1. LaIr2Al2 [P4/nmm]: r²SCAN real part of the dielectric constant at a wavelength of 633 nm 1.9, imaginary part of the dielectric constant at a wavelength of 633 nm 22
2. NiCoSe4 [P2/m]: r2SCAN+rVV10 real part of the dielectric constant at a wavelength of 633 nm -0.43, imaginary part of the dielectric constant at a wavelength of 633 nm 22
3. Zr3C2Sb [P63/mmc]: r²SCAN real part of the dielectric constant at a wavelength of 633 nm -6.1, imaginary part of the dielectric constant at a wavelength of 633 nm 18
4. Heusler Co2MnSb [Fm-3m]: r²SCAN real part of the dielectric constant at a wavelength of 633 nm 19, imaginary part of the dielectric constant at a wavelength of 633 nm 6.4
5. Zr3Fe2Zn3 [P-62m]: r²SCAN real part of the dielectric constant at a wavelength of 633 nm -4.3, imaginary part of the dielectric constant at a wavelength of 633 nm 21
6. La2Pd6Si [R-3m]: r²SCAN real part of the dielectric constant at a wavelength of 633 nm 5.0, imaginary part of the dielectric constant at a wavelength of 633 nm 16
7. La2Ag3Ga5 [Ibam]: r²SCAN real part of the dielectric constant at a wavelength of 633 nm -3.4, imaginary part of the dielectric constant at a wavelength of 633 nm 18
8. Mg2Pd9As [P4/mmm]: r²SCAN real part of the dielectric constant at a wavelength of 633 nm -6.7, imaginary part of the dielectric constant at a wavelength of 633 nm 26
9. Cu4AlS4 [I-42m]: r²SCAN real part of the dielectric constant at a wavelength of 633 nm 4.5, imaginary part of the dielectric constant at a wavelength of 633 nm 0.33
10. LaMgSi [Pnma]: r²SCAN real part of the dielectric constant at a wavelength of 633 nm 4.8, imaginary part of the dielectric constant at a wavelength of 633 nm 20
11. AsTe2 [Pnma]: r2SCAN+rVV10 real part of the dielectric constant at a wavelength of 633 nm 2.0, imaginary part of the dielectric constant at a wavelength of 633 nm 13
12. Y3RuPt2InSn2 [Amm2]: r²SCAN real part of the dielectric constant at a wavelength of 633 nm 14, imaginary part of the dielectric constant at a wavelength of 633 nm 16
13. Rb3Cu8S6 [C2/m]: r²SCAN real part of the dielectric constant at a wavelength of 633 nm 6.9, imaginary part of the dielectric constant at a wavelength of 633 nm 1.6
14. HfMnFe4 [F-43m]: r²SCAN real part of the dielectric constant at a wavelength of 633 nm -2.3, imaginary part of the dielectric constant at a wavelength of 633 nm 30
15. Ti3Ga [I4/mmm]: r²SCAN real part of the dielectric constant at a wavelength of 633 nm 4.4, imaginary part of the dielectric constant at a wavelength of 633 nm 26
16. Pd5Cu2Ag2 [P-1]: r²SCAN real part of the dielectric constant at a wavelength of 633 nm -8.7, imaginary part of the dielectric constant at a wavelength of 633 nm 18
17. NbRu2Zn [P4/mmm]: r²SCAN real part of the dielectric constant at a wavelength of 633 nm 19, imaginary part of the dielectric constant at a wavelength of 633 nm 26
18. Zr2PbC MAX phase: r²SCAN real part of the dielectric constant at a wavelength of 633 nm 5.3, imaginary part of the dielectric constant at a wavelength of 633 nm 17
19. ZrTaW4 [F-43m]: r²SCAN real part of the dielectric constant at a wavelength of 633 nm 13, imaginary part of the dielectric constant at a wavelength of 633 nm 33
20. Rh2Al8Si [C2/m]: r²SCAN real part of the dielectric constant at a wavelength of 633 nm 9.4, imaginary part of the dielectric constant at a wavelength of 633 nm 35
21. CuAu2GeTe4 [I-4]: r2SCAN+rVV10 real part of the dielectric constant at a wavelength of 633 nm 3.6, imaginary part of the dielectric constant at a wavelength of 633 nm 5.7
22. NbV2Mo [P4/mmm]: r²SCAN real part of the dielectric constant at a wavelength of 633 nm 1.1, imaginary part of the dielectric constant at a wavelength of 633 nm 29
23. HfSiS [P4/nmm]: r²SCAN real part of the dielectric constant at a wavelength of 633 nm 8.4, imaginary part of the dielectric constant at a wavelength of 633 nm 12
24. MgAuZn [P63/mmc]: r²SCAN real part of the dielectric constant at a wavelength of 633 nm -19, imaginary part of the dielectric constant at a wavelength of 633 nm 9.8